DFT results

At the HSE06 hybrid DFT level, rhombohedral ordered Ge0.25Si0.75 (R3m) shows a theoretical minimum direct band gap of 1.725 eV.
According to HSE06@PBE, kyawthuite (BiSbO4) ((001) in-plane biaxial strain of -1%) has a theoretical minimum direct band gap of 4.467 eV.
At the HSE06@PBE level, trigonal Ga2AlPAs2 (P3m1) (+1% biaxial strain in (0001), no Poisson relaxation) shows a theoretical minimum direct band gap of 1.392 eV.
At the DFT-LDA level, triclinic ordered Zr0.25Ti0.75O2 (P1) ((001) in-plane biaxial strain of -0.5%) shows a theoretical minimum direct band gap of 2.590 eV.